Compound, Space group, System, Theory, Remark, Result
"reaction of one gaseous Mo(C6H6)2 with 3 gaseous N2H4 to give solid molybdenum plus one gaseous C6H6, 6 gaseous HCN and 6 gaseous H2", -, -, rev-vdW-DF2, "this method missed its lab check, putting depositions too far uphill", "electronic energy change of the reaction, ΔE 5.74 eV; Gibbs free energy of reaction at 200 °C and 1 bar partial pressure of each gas -2.21 eV; Gibbs free energy of reaction at 300 °C and 1 bar partial pressure of each gas -3.52 eV; Gibbs free energy of reaction at 400 °C and 1 bar partial pressure of each gas -4.84 eV"
unsupported (101) nanosheet comprising 5 cationic layers of t-HfO2 (P42/nmc), -, "2 O replaced with 2 NH per face per 45 Å² surface unit cell, indices based on a 3.6 × 3.6 × 5.2 Å unit cell", PBEsol on r²SCAN+rVV10 geometries, not checked against measurements; the bare film is only metastable; it may have no barrier to the lower form; only metastable, "ΔE per O → NH substitution vs. the bare slab (NH3 in, H2O out, negative if favorable) 0.895 eV"
amorphous InGaZnO_x (In/Ga/Zn molar ratio 1/4/1), -, "In atom (neighbours O at 2.09, 2.15, 2.19, 2.19 and 2.30 Å; H at 1.83 Å; nearest metal Ga at 3.00 Å; 1.83 Å from the defect) at an O vacancy holding two H (charge 0; as two H on metals; the missing O was bonded to 1 In, 1 Ga and 2 Zn; nearest metals Zn at 1.9 Å, Zn at 2.0 Å, In at 2.2 Å, Ga at 2.3 Å and Ga at 3.6 Å)", DFT (r2SCAN), "such values missed their lab check, which had only other elements; a learned potential made the glass; includes a lasting rearrangement of the glass", ¹¹⁵In quadrupolar coupling constant C_Q -131 MHz; η (EFG) 0.53
SiO2 on Si(001) (model 2), -, "Si dangling bond (backed by three Si, a model of the Pb1 centre) near the interface, 1.1 Å into the Si from interface 2, total charge 0, reaction: Si• + HF → Si-F + H", RPBE, "one path at one site in one model; the released atom ends up bonded, not free; an end point may not be fully relaxed; not checked against measurements", forward activation energy 1.13 eV
4H-SiC (P63mc) with a substitutional Mn concentration of 1.3×10²¹/cm³ (2.78% of Si lattice sites), -, "r2SCAN cell dimensions of the dopant-free crystal, periodic neutral dopants, k site 4-fold coordinated by C, local point group 3m, spin-orbit effects excluded", DFT (r2SCAN), "not checked against measurements; another form is close in energy, and other methods may prefer it", "theoretical mean position of the second-lowest majority-spin-channel impurity band within the gap with respect to the valence-band top 1.54 eV; theoretical second-lowest majority-spin in-gap impurity band bottom above the VBM 1.20 eV; theoretical E_top − E_VBM of the second-lowest majority-spin impurity band in the gap 1.67 eV; fractional occupancy of the second-lowest impurity band in the band gap, majority spin 8 %; on-site Mn contribution to the second-lowest majority-channel impurity band in the forbidden gap 48 %; contribution of the neighbors of Mn to the second-lowest majority-spin impurity band in the gap 26 %"
amorphous InGaZnO_x (In/Ga/Zn molar ratio 10/1/1), -, "O atom (neighbours Ga at 1.81 Å (which has 4 O), Zn at 1.88 Å (4 O), In at 2.15 Å (5 O); 3.6 Å from the defect) at an O vacancy (charge 0; the missing O was bonded to 2 In and 1 Ga; nearest metals In at 1.7 Å, Ga at 1.8 Å, In at 2.6 Å, Zn at 3.7 Å and Ga at 3.8 Å)", DFT (r2SCAN), such values missed their lab check; a learned potential made the glass, ¹⁷O NMR quadrupolar coupling parameter C_Q 4.81 MHz; η (EFG) 0.37
a parallel bilayer of MoSi2N4 sliding from AbBcBbA BcCaCcB to AbBcBbA CaAbAaC stacking, -, "under a vertical pressure of 2 GPa, sites lettered from the bottom, anions in capitals", rev-vdW-DF2, not checked against measurements, "shear domain wall energy (Frenkel-Kontorova model) 1.920 eV/nm; EDW (tensile wall, FK model) 3.217 eV/nm; tensile domain-wall width w from the Frenkel-Kontorova (FK) model 9.67 nm"
NiAl, #221, "Ir diffusing by the vacancy mechanism, from substitutional Ir on the Al sublattice plus an Al vacancy, the most stable pair having Ir on an Ni site", optB86b-vdW on r²SCAN geometries, "not checked against measurements; a lower, disordered structure isn't counted", "vacancy–solute binding energy, positive for attraction 0.36 eV"
"C-substituted InAlP2 (P-4m2, 6.25% of Al atoms replaced, dopant density 6.8×10²⁰ cm⁻³)", -, "chemically ordered alloy, neutral supercell dopants, host r2SCAN lattice constants, m site symmetry, SOC neglected", DFT (r2SCAN), "not checked against measurements; another form is close in energy, and other methods may prefer it", "theoretical first moment of the minority-spin C p-derived in-gap band, measured from the VBM 1.39 eV; theoretical onset of the minority-spin C p-derived gap state above the VBM 1.33 eV; theoretical top of the spin-minority C p states within the gap relative to the valence band maximum 1.45 eV; electron filling of the spin-minority C p-derived gap level 0.0 %; share on C of the minority-spin C p level in the gap 31 %"
the reaction Si2Cl6* → 2 SiCl3* on Co/Si-terminated CoSi(100) precovered with 3.4 CO per nm², -, 1.17 nm² cell, rev-vdW-DF2, "this method missed its lab check on clean surfaces' barriers; any barrier to entering the layer is left out; only an estimate, as no saddle converged", ETS − E(gas-phase reactant) -0.27 eV
"O/Ru(0001) at θ = 1/4 ML, hcp hollow sites, (2×2)", -, "band of the C-H stretch of CH3 bonded to N (the higher in wavenumber of 2 such; one mode per cell) at the reacting site after the step SiMe3(NMe2) → SiMe3* + NMe2*, supercell cross-section 1.0 nm²", rev-vdW-DF2, the product may have lower forms, mean bond length ⟨r⟩ of the stretching bonds 1.107 Å
the gas-phase reaction Fe(CO)4(CNMe) → Fe(CO)4 + CNMe, -, CNMe: methyl isocyanide, a collision-limit estimate on ωB97M-V//PBE0-D3(BJ), "not checked against measurements; unsure, as CCSD(T) disagrees; a ground state's spin is unsure", upper limit of log10 k∞ (k∞ in s⁻¹) at 200 °C 2.0
a-In2O3, -, "In atom (bonded to 6 O; 3.45 Å from the defect) at interstitial H (charge -1; as a hydroxyl; nearest metals In at 2.5 Å, In at 2.6 Å, In at 2.8 Å, In at 2.9 Å and In at 3.3 Å)", HSE06 on r²SCAN geometries, "such values missed their lab check, which had only other elements; a learned potential made the glass; it may ionize in a larger cell; metals trap two of the electrons, and in HSE06 such forms are almost never as stable as charge +1", ¹¹⁵In quadrupolar coupling constant C_Q -238 MHz
gas-phase dissociative electron attachment e⁻ + Cr(CO)5(SMe2) → Cr(CO)4(SMe2)⁻ + CO, -, -, ωB97M-V//ωB97X-D3(BJ), not checked against measurements, 0 K thermochemical threshold energy 0.30 eV
HfSiO4, I41/amd, "Sb on Hf's site, net spin 1 μB at charge 0 and 0 μB at charge -1", HISS, one charge is never the lowest (negative U); such values missed their lab check, "vertical PL energy, conduction band electron captured by the defect at q = 0 3.08 eV; vertical photoionization energy for electron emission from charge state -1 5.70 eV; Eem for hole capture at q = -1 (vertical, if radiative) 2.51 eV; vertical optical ionization energy, hole to the valence band, initial charge state 0 5.13 eV"
"hydroxylated bixbyite Y2O3(111) with a bridging OH coverage of 3.1 per nm², in which 0.5 OH per nm² have been replaced by Br", -, 1.94 nm^2 surface supercell, r²SCAN+rVV10, -, "Bader charge state (average net charge) of newly added Br attached to 3 Y -0.81 e; d_Br-Y (avg.), added Br bound to 3 Y 3.096 Å"
pristine (10-10) facet of GaN, -, "one impact of a neutral 15 eV Ar atom, normal incidence, on a line 1.79 Å from N at the top and 1.80 Å from Ga 0.3 Å below the top, slab at 0 K, depth measured down from the highest host atom, negative above it", r²SCAN molecular dynamics, "one trajectory, not a mean", change in potential energy ΔU at t = 204.3 fs 4.91 eV
a-Ga-Zn-O (cation ratio Ga:Zn = 1:5), -, "O atom (neighbours Ga at 1.82 Å (which has 3 O), Ga at 1.88 Å (4 O), Zn at 2.05 Å (4 O); 2.54 Å from the defect) at an O vacancy holding one H (charge +1; as H on metal; the missing O was bonded to 1 Ga and 3 Zn; nearest metals Ga at 1.8 Å, Zn at 2.1 Å, Zn at 2.6 Å, Zn at 2.8 Å and Ga at 3.2 Å)", LAK on r²SCAN geometries, such values missed their lab check; a learned potential made the glass, ¹⁷O NMR quadrupolar coupling parameter C_Q 4.78 MHz; η (EFG) 0.68
BaF2, Fm-3m, "fluorite-type structure, in tension along [100], other stresses relaxed", DFT (r2SCAN), past the first instability in r2SCAN, volume strain εV in tension at ε = 32.5% 17.1 %; volume strain εV in tension at ε = 35% 19.6 %; volume strain εV in tension at ε = 37.5% 22.4 %; volume strain εV in tension at ε = 40% 25.7 %; volume strain εV in tension at ε = 42.5% 29.2 %; volume strain εV in tension at ε = 45% 32.8 %
pristine β-Si3N4(10-10), -, "C atom (in C2H3O2; bonded to 2 O and C) of reacted acetic acid (split into C2H3O2 (on Si) and H (on N)), θ = 0.76 nm⁻²", HSE06 ΔSCF on r²SCAN+rVV10 geometries, "not checked against measurements; other products may be lower; less sure, as electrons probably drifted into a level that the hole pulls down", ΔBE(C 1s) vs. C bonded to 2 O and C in AcOH(g) -0.07 eV
3C-SiC, #216, "C-site Cr, Q = +2 e, N_unpaired = 2, Cr shifted off the lattice site (quasi-interstitial with adjacent vacancy), free-carrier scattering omitted, N_defect = 1 x 10^20 cm^-3", PBEsol (partly with r²SCAN force constants) + T-matrix and Boltzmann transport, "the same calculation in r2SCAN missed its lab check on dopants that give free carriers; leaves out scattering by the defect's spin or reorientation; may not be converged in the phonon mesh; from a small supercell, whose images affect the defect strongly; the force constants are rough; sensitive to a small gap between the defect's levels", lattice thermal conductivity at 300 K with defect scattering from the mass difference only 270 W/(m·K)
TiTaN2, #141, "Zn interstitial, ordered alloy", PBEsol on r²SCAN geometries, not checked against measurements, "dissolution energy of Zn, referenced to bulk Zn 9.28 eV"
P21/c HfO2 with 6.25% of the cations replaced by Ti, -, "in-plane lattice fixed to the polar phase's (111) plane at -2% biaxial strain, most stable orientation of this phase, one Hf30Ti2O64 special quasirandom structure", DFT (PBEsol), not checked against measurements; the monoclinic phase is strongly distorted, theoretical electronic band gap (counting any defect levels) 3.25 eV
gas-phase oxidative addition Ru(acac)2(CO) + N2H4 → Ru(acac)2(NH2)2(CO), -, acac: acetylacetonate, r²SCAN-D4//ωB97X-D3(BJ), the same calculation in ωB97M-V missed its lab check on activation energies; spin-contaminated, 298 K enthalpy of the transition structure for elementary step 1 of 2 on the singlet PES relative to infinitely separated reactants 15.2 kJ/mol